- tetragonal KVAs (space group P4/nmm, No. 129): DFT-r2SCAN magnetization M 1.00 Bohr magnetons per atom